layered perovskite Li2SrTa2O7 [I4/mmm, no. 139]; G₀W₀@r2SCAN (with r2SCAN's spin-orbit coupling added); smallest direct bandgap in single-shot GW (G₀W₀) with spin–orbit effects: 4.72 eV; theoretical G0W0+SOC direct–fundamental gap difference: 0.48 eV
As2 Ca1 Mg2 [P-3m1, no. 164]; G₀W₀@r2SCAN (with r2SCAN's spin-orbit coupling added); smallest direct bandgap in single-shot GW (G₀W₀) with spin–orbit effects: 2.84 eV; theoretical G0W0+SOC direct–fundamental gap difference: 0.41 eV
Pb5Zr2Ti3O15 [Cm]; G₀W₀@r2SCAN (with r2SCAN's spin-orbit coupling added); smallest direct bandgap in single-shot GW (G₀W₀) with spin–orbit effects: 4.31 eV; theoretical G0W0+SOC direct–fundamental gap difference: 0.51 eV
rhombohedral lead niobate [R3m, no. 160]; G₀W₀@r2SCAN (with r2SCAN's spin-orbit coupling added); smallest direct bandgap in single-shot GW (G₀W₀) with spin–orbit effects: 4.24 eV; theoretical G0W0+SOC direct–fundamental gap difference: 0.03 eV
Ba2 Sn1 Te3 [P-3m1, no. 164]; G₀W₀@r2SCAN (with r2SCAN's spin-orbit coupling added); smallest direct bandgap in single-shot GW (G₀W₀) with spin–orbit effects: 2.06 eV; theoretical G0W0+SOC direct–fundamental gap difference: 0.00 eV
Na2 Se2 Zn1 [Ibam, no. 72]; G₀W₀@r2SCAN (with r2SCAN's spin-orbit coupling added); smallest direct bandgap in single-shot GW (G₀W₀) with spin–orbit effects: 3.58 eV; theoretical G0W0+SOC direct–fundamental gap difference: 0.00 eV
Au1 Li1 S1 [Fddd, no. 70]; G₀W₀@r2SCAN (with r2SCAN's spin-orbit coupling added); smallest direct bandgap in single-shot GW (G₀W₀) with spin–orbit effects: 2.14 eV; theoretical G0W0+SOC direct–fundamental gap difference: 0.00 eV
Ag2 Sn1 Te4 Zn1 [I-4, no. 82]; G₀W₀@r2SCAN (with r2SCAN's spin-orbit coupling added); smallest direct bandgap in single-shot GW (G₀W₀) with spin–orbit effects: 0.67 eV; theoretical G0W0+SOC direct–fundamental gap difference: 0.00 eV